| formula | system | theory | remark | result |
|---|---|---|---|---|
| α-cristobalite SiO2(101) surface with 4.9 single silanol groups per nm² | band of the C-H stretch of CH bonded to two C and Hf (mixed with the O-H stretch of hydrogen-bonded OH bonded to Si; 11 modes per cell) at the reacting site after the step O-Hf(C5H5)2Cl* + H2O → O-Hf(C5H5)2(OH)* + HCl (earlier: HfCp2Cl2 binds at O-H and loses Cl as HCl), 1.6 nm² supercell | r²SCAN+rVV10 | such values missed their lab check in r2SCAN+rVV10; the product may have lower forms | lowest harmonic frequency in the band 3198 cm^-1; highest harmonic frequency in the band 3251 cm^-1 |
| bare Ru(0001) | band of the symmetric Ru-C stretch of CH3 bonded to three Ru (3 modes per cell) at the reacting site after the step AlMe2* → AlMe* + Me* (earlier: AlMe3 monomer dissociates at its bond to Me), 1.0 nm² cell | r²SCAN+rVV10 | such values missed their lab check in r2SCAN+rVV10; one Me had left the Al atom beforehand, which the equation doesn't show; the product may have lower forms | lowest harmonic frequency in the band 372 cm^-1; highest harmonic frequency in the band 382 cm^-1 |
| β-Si3N4(0001) with surface densities of 6.0 nm⁻² for OH and 6.0 nm⁻² for NH | band of the Si-O stretch of OH bonded to Si (2 modes per cell) at the reacting site before the step O-H* + SiMe3(NMe2) → O-SiMe3* + HNMe2, 1.5 nm² supercell | r²SCAN+rVV10 | such values missed their lab check in r2SCAN+rVV10 | lowest harmonic frequency in the band 917 cm^-1; highest harmonic frequency in the band 923 cm^-1 |
| hydroxylated α-Al2O3(0001) surface with 15.3 bridging OH groups per nm² | band of the antisymmetric deformation of CH3 bonded to Si (mixed with the antisymmetric deformation of CH3 bonded to N; 4 modes per cell) at the reacting site before the step O-H* + O-SiMe2(NMe2)* → (O)2SiMe2* + HNMe2 (earlier: SiMe2(NMe2)2 binds at O-H and loses NMe2 as HNMe2), 1.4 nm² supercell | r²SCAN+rVV10 | such values missed their lab check in r2SCAN+rVV10 | lowest harmonic frequency in the band 1444 cm^-1; highest harmonic frequency in the band 1476 cm^-1 |
| otherwise H-passivated (110) surface of Si | band of the symmetric Sn-Cl stretch of Cl bonded to Sn (mixed with the motion of the slab's own bonds; 2 modes per cell) at the reacting site after the step SnCl4(g) → SnCl3* + Cl* (at two bonded surface atoms (bare Si and bare Si)), 1.3 nm² supercell | r²SCAN+rVV10 | the product may have lower forms; less sure, as it couples to atoms that were held | lowest harmonic frequency in the band 335 cm^-1; highest harmonic frequency in the band 370 cm^-1; harmonic infrared absorption frequency for surface-normal polarisation 347 cm^-1; harmonic IR band position for light polarized parallel to the surface 357 cm^-1 |